DFT results

## an isolated pair of neutral O and Ir atoms, lowest electronic state found, classical scattering by the repulsive part of the potential, Ir striking O at rest, by laboratory energy
scalar-relativistic r2SCAN results
remark: not checked against measurements
elastic stopping cross section at 1301 eV: 509 eV Å²
elastic stopping cross section at 3904 eV: 971 eV Å²
elastic stopping cross section at 13014 eV: 1740 eV Å²
elastic stopping cross section at 39043 eV: 2550 eV Å²

## isolated Zn⁰–Te⁰ atom pair, lowest electronic state obtained, classical binary collision, repulsive part of the potential only, tellurium on zinc at rest, incident energy in the lab frame
scalar-relativistic r2SCAN results
remark: not checked against measurements
elastic stopping cross section at 295 eV: 582 eV Å²
elastic stopping cross section at 886 eV: 1130 eV Å²
elastic stopping cross section at 2952 eV: 2120 eV Å²
elastic stopping cross section at 8855 eV: 3340 eV Å²

## an isolated pair of neutral H and He atoms, lowest electronic state found, classical scattering by the repulsive part of the potential, He striking H at rest, by laboratory energy
scalar-relativistic r2SCAN results
remark: not checked against measurements
elastic stopping cross section at 497 eV: 19.1 eV Å²
elastic stopping cross section at 1491 eV: 15.8 eV Å²

## an isolated pair of neutral Li and F atoms, lowest electronic state found, classical scattering by the repulsive part of the potential, Li striking F at rest, by laboratory energy
scalar-relativistic r2SCAN results
remark: not checked against measurements
elastic stopping cross section at 137 eV: 51.4 eV Å²
elastic stopping cross section at 410 eV: 63.0 eV Å²
elastic stopping cross section at 1365 eV: 72.1 eV Å²
elastic stopping cross section at 4096 eV: 64.6 eV Å²

## isolated Si⁰–La⁰ atom pair, lowest electronic state obtained, classical binary collision, repulsive part of the potential only, silicon on lanthanum at rest, incident energy in the lab frame
scalar-relativistic r2SCAN results
remark: not checked against measurements
elastic stopping cross section at 120 eV: 153 eV Å²
elastic stopping cross section at 361 eV: 263 eV Å²
elastic stopping cross section at 1202 eV: 428 eV Å²
elastic stopping cross section at 3607 eV: 613 eV Å²

## an isolated pair of neutral Ga and Br atoms, lowest electronic state found, classical scattering by the repulsive part of the potential, Ga striking Br at rest, by laboratory energy
scalar-relativistic r2SCAN results
remark: not checked against measurements
elastic stopping cross section at 187 eV: 365 eV Å²
elastic stopping cross section at 562 eV: 680 eV Å²
elastic stopping cross section at 1873 eV: 1280 eV Å²
elastic stopping cross section at 5618 eV: 1980 eV Å²

## isolated Rb⁰–Hf⁰ atom pair, lowest electronic state obtained, classical binary collision, repulsive part of the potential only, rubidium on hafnium at rest, incident energy in the lab frame
scalar-relativistic r2SCAN results
remark: not checked against measurements
elastic stopping cross section at 148 eV: 334 eV Å²
elastic stopping cross section at 444 eV: 626 eV Å²
elastic stopping cross section at 1479 eV: 1160 eV Å²
elastic stopping cross section at 4437 eV: 1930 eV Å²

## isolated Sc⁰–Y⁰ atom pair, lowest electronic state obtained, classical binary collision, repulsive part of the potential only, yttrium on scandium at rest, incident energy in the lab frame
scalar-relativistic r2SCAN results
remark: not checked against measurements
elastic stopping cross section at 298 eV: 549 eV Å²
elastic stopping cross section at 893 eV: 999 eV Å²
elastic stopping cross section at 2978 eV: 1720 eV Å²
elastic stopping cross section at 8933 eV: 2490 eV Å²

## isolated Sn⁰–W⁰ atom pair, lowest electronic state obtained, classical binary collision, repulsive part of the potential only, tungsten on tin at rest, incident energy in the lab frame
scalar-relativistic r2SCAN results
remark: not checked against measurements
elastic stopping cross section at 255 eV: 679 eV Å²
elastic stopping cross section at 765 eV: 1310 eV Å²
elastic stopping cross section at 2549 eV: 2510 eV Å²
elastic stopping cross section at 7646 eV: 4250 eV Å²

## isolated P⁰–Pb⁰ atom pair, lowest electronic state obtained, classical binary collision, repulsive part of the potential only, lead on phosphorus at rest, incident energy in the lab frame
scalar-relativistic r2SCAN results
remark: not checked against measurements
elastic stopping cross section at 769 eV: 758 eV Å²
elastic stopping cross section at 2307 eV: 1400 eV Å²
elastic stopping cross section at 7690 eV: 2510 eV Å²
elastic stopping cross section at 23069 eV: 3790 eV Å²

## isolated B⁰–Sc⁰ atom pair, lowest electronic state obtained, classical binary collision, repulsive part of the potential only, boron on scandium at rest, incident energy in the lab frame
scalar-relativistic r2SCAN results
remark: not checked against measurements
elastic stopping cross section at 124 eV: 72.8 eV Å²
elastic stopping cross section at 372 eV: 119 eV Å²
elastic stopping cross section at 1240 eV: 161 eV Å²
elastic stopping cross section at 3721 eV: 185 eV Å²

## isolated Mg⁰–Os⁰ atom pair, lowest electronic state obtained, classical binary collision, repulsive part of the potential only, osmium on magnesium at rest, incident energy in the lab frame
scalar-relativistic r2SCAN results
remark: not checked against measurements
elastic stopping cross section at 883 eV: 667 eV Å²
elastic stopping cross section at 2648 eV: 1220 eV Å²
elastic stopping cross section at 8827 eV: 2090 eV Å²
elastic stopping cross section at 26480 eV: 3150 eV Å²